| compound | system | theory | result |
|---|---|---|---|
| HfO₂:Al,Ce (P21/c monoclinic), Al on 6.25% and Ce on 3.12% of cation sites, compensating vacancies on 1.56% of O sites | σ = 0, single SQS configuration, Hf₂₉Al₂CeO₆₃ | r2SCAN+rVV10 | average AIM (Bader) charge of Al 2.59 e; average AIM (Bader) charge of Hf 2.72 e; average AIM (Bader) charge of Ce 2.40 e; average AIM (Bader) charge of O -1.37 e |
| Gd-substituted Al₀.₈₃Sc₀.₁₇N in the zinc blende structure, with a Gd cation site fraction of 12.5% | σ = 0, single SQS configuration, Al₃₄Sc₈Gd₆N₄₈ | r2SCAN+rVV10 | average AIM (Bader) charge of Al 2.48 e; average AIM (Bader) charge of Sc 1.86 e; average AIM (Bader) charge of Gd 1.83 e; average AIM (Bader) charge of N -2.29 e |
| non-polar orthorhombic (Pbcn) HfO2 with Al on 6.25% of the cation sites and Ta on 6.25% of the cation sites | stress-free, one quasi-random Hf28Al2Ta2O64 cell | r2SCAN+rVV10 | average AIM (Bader) charge of Al 2.60 e; average AIM (Bader) charge of Hf 2.74 e; average AIM (Bader) charge of Ta 3.05 e; average AIM (Bader) charge of O -1.37 e |
| wurtzite AlN doped with 8.33% Er on the cation sites | σ = 0, single SQS configuration, Al₄₄Er₄N₄₈ | r2SCAN+rVV10 | average AIM (Bader) charge of Al 2.50 e; average AIM (Bader) charge of Er 1.90 e; average AIM (Bader) charge of N -2.45 e |
| vacancy-compensated Pbcn-HfO₂ containing 6.25 at.% Al and 6.25 at.% Sc on a cation basis with 3.12% of its O sites empty | σ = 0, single SQS configuration, Hf₂₈Al₂Sc₂O₆₂ | r2SCAN+rVV10 | average AIM (Bader) charge of Al 2.58 e; average AIM (Bader) charge of Hf 2.73 e; average AIM (Bader) charge of Sc 2.12 e; average AIM (Bader) charge of O -1.38 e |
| antipolar orthorhombic (Pbca) HfO2 with Al on 6.25% of the cation sites and compensating vacancies on 1.56% of the O sites, with the dopants filling adjacent cation planes in turn, normal to the polar phase's b axis | relaxed lattice, Hf₃₀Al₂O₆₃ simulation cell | r2SCAN+rVV10 | average AIM (Bader) charge of Al 2.59 e; average AIM (Bader) charge of Hf 2.73 e; average AIM (Bader) charge of O -1.38 e |
| AlN, layered hexagonal, buckling suppressed by constraint, cation-site dopants Ca (8.33%) and Hf (8.33%) | σ = 0, single SQS configuration, Al₄₀Ca₄Hf₄N₄₈ | r2SCAN+rVV10 | average AIM (Bader) charge of Al 2.51 e; average AIM (Bader) charge of Ca 1.39 e; average AIM (Bader) charge of Hf 2.36 e; average AIM (Bader) charge of N -2.41 e |
| layered hexagonal (held flat) AlN with B on 16.7% of the cation sites, with the dopants filling adjacent basal planes in turn | stress-free, Al40B8N48 cell | r2SCAN+rVV10 | average AIM (Bader) charge of Al 2.51 e; average AIM (Bader) charge of B 2.23 e; average AIM (Bader) charge of N -2.46 e |
| wurtzite-type AlN with boron substituted on 4.17% and lutetium on 4.17% of the cation sites | σ = 0, single SQS configuration, Al₄₄B₂Lu₂N₄₈ | r2SCAN+rVV10 | average AIM (Bader) charge of Al 2.50 e; average AIM (Bader) charge of B 2.18 e; average AIM (Bader) charge of Lu 1.92 e; average AIM (Bader) charge of N -2.46 e |
| layered hexagonal (held flat) AlN with B on 8.33% of the cation sites, with the dopants filling adjacent basal planes in turn | stress-free, Al44B4N48 cell | r2SCAN+rVV10 | average AIM (Bader) charge of Al 2.52 e; average AIM (Bader) charge of B 2.22 e; average AIM (Bader) charge of N -2.50 e |
| AlN:In (33.3 cat%), layered hexagonal structure with the layers fixed flat | ε_xx = ε_yy = +2% referred to the wurtzite phase's (0001) plane, one SQS realization, Al₃₂In₁₆N₄₈ | r2SCAN+rVV10 | average AIM (Bader) charge of Al 2.51 e; average AIM (Bader) charge of In 1.62 e; average AIM (Bader) charge of N -2.21 e |
| NaCl-type Al₀.₆₇Sc₀.₃₃N with 4.17% Ca and 4.17% Si substitution on the cation sublattice | σ = 0, single SQS configuration, Al₂₈Sc₁₆Si₂Ca₂N₄₈ | r2SCAN+rVV10 | average AIM (Bader) charge of Al 2.52 e; average AIM (Bader) charge of Sc 1.89 e; average AIM (Bader) charge of Ca 1.36 e; average AIM (Bader) charge of Si 3.06 e; average AIM (Bader) charge of N -2.28 e |